First-principles data

PtLaSiN in P4/nmm by r2SCAN+SOC -> formation energy per atom -1.36 eV per atom
TiZrSe4 in P2/m by optB88-vdW -> lowest q = 0 optical phonon frequency ν_opt (minus sign if imaginary) -82.27 cm-1
ZnPtSr2 in Amm2 by DFT-r2SCAN -> density of electronic states g(E) within roughly 0.2 eV on either side of the Fermi level 0.528 states/eV per atom, average Fermi velocity 4.705 10⁵ m/s, directionally averaged bare plasma frequency 3.747 eV, (ρλ)_avg over directions 20.99 10⁻¹⁶ Ω m²
arsenic sulfoiodide in C2/m by HSE06+D3(BJ) -> lowest q = 0 optical phonon frequency ν_opt (minus sign if imaginary) -80.78 cm-1